DFT results

r2SCAN+rVV10 shifted to the HSE06 gap gives HfK₃La₃Se₈ [R3̄m] a refractive index at 589 nm (across c) of 2.59 and a refractive index at 589 nm (along c) of 2.31.
r2SCAN+rVV10 shifted to the HSE06 gap gives CsK2BSe3 [Pmmn] a refractive index at 589 nm (along a) of 2.04, a refractive index at 589 nm (along b) of 1.79 and a refractive index at 589 nm (along c) of 2.08.
r2SCAN+rVV10 shifted to the HSE06 gap gives C₁₆H₃₀CrO₄P₂ [P1̄] a refractive index at 589 nm (at 46° from a) of 1.71, a refractive index at 589 nm (at 6° from b) of 1.87 and a refractive index at 589 nm (at 44° from a) of 1.89.
r2SCAN shifted to the HSE06 gap gives Pt₃Se₈V₂ [Pbam] a refractive index at 589 nm (along a) of 4.19, a refractive index at 589 nm (along b) of 3.75 and a refractive index at 589 nm (along c) of 4.59.
r2SCAN shifted to the HSE06 gap gives HfNa₂O₈P₂ [P3̄] a refractive index at 589 nm (across c) of 1.61 and a refractive index at 589 nm (along c) of 1.62.
r2SCAN shifted to the HSE06 gap predicts that H₅PtRb₃ [P4/mbm] has a refractive index at 589 nm (across c) of 1.82 and a refractive index at 589 nm (along c) of 1.83.
r2SCAN shifted to the HSE06 gap with spin–orbit coupling predicts that Bi₂Cs₈Te [Immm] has a refractive index at 589 nm (along a) of 3.08, a refractive index at 589 nm (along b) of 3.29 and a refractive index at 589 nm (along c) of 2.95.
r2SCAN+U+rVV10 shifted to the HSE06 gap gives Br₆Li₂MnTl [R3̄] a refractive index at 589 nm (across c) of 1.87 and a refractive index at 589 nm (along c) of 1.34.